First-principles data

Rb2K3CuAs2 (P63/mmc) was studied in r2SCAN, where its net spin moment equals 0.00 μB/atom. Within r2SCAN+U, monoclinic Cr₂Mg₂₈BiCaO₃₂ (C2/m) (remark: the magnetic order is undecided) is found to have a net spin moment of 0.14 μB/atom. Within r2SCAN, trigonal CrVGeC (P3̄m1) is found to have a net spin moment of 0.00 μB/atom. Within r2SCAN, tetragonal Rh₅FeSc₂B₂ (P4/mbm) is found to have a net spin moment of 0.47 μB/atom. Experimentally, it has a saturation moment per atom of 0.33 μB (ordered Ti3Co5B2 type, maximum measured value). Within r2SCAN, LaRh2Sn4 (Pnma) is found to have a net spin moment of 0.00 μB/atom. Within r2SCAN, Ra2CuScO4 (P4/mmm) is found to have a net spin moment of 0.00 μB/atom. Within r2SCAN+rVV10, shandite Rh3Sn2S2 (R-3m) (remark: the magnetic order is undecided) is found to have a net spin moment of 0.07 μB/atom. monoclinic Bi₁₆Ge₁₆IrTe₄₇ (Cm) was studied in r2SCAN+rVV10, where its net spin moment equals 0.00 μB/atom. Within r2SCAN, orthorhombic Sn₂Pd₅ (Ibam) is found to have a net spin moment of 0.00 μB/atom. LiNbO3-type manganese metastannate was studied in r2SCAN+U+rVV10, where its net spin moment equals 0.00 μB/atom. Within r2SCAN, tetragonal Cr₃Mo₄ (I4/mmm) is found to have a net spin moment of 0.00 μB/atom. orthorhombic YBO₃ (yttrium orthoborate) (Cmcm) was studied in r2SCAN, where its net spin moment equals 0.00 μB/atom. Within PBEsol, cubic TaGe (P2₁3) is found to have a net spin moment of 0.00 μB/atom. Within r2SCAN+rVV10, orthorhombic Pd₅Hf (Cmmm) is found to have a net spin moment of 0.00 μB/atom. Within r2SCAN+U, triclinic W₇SbP₁₆O₅₆ (P1̄) (remark: the magnetic order is undecided) is found to have a net spin moment of 0.11 μB/atom. orthorhombic BaGeO₃ (barium metagermanate) (P2₁2₁2₁) was studied in r2SCAN+rVV10, where its net spin moment equals 0.00 μB/atom.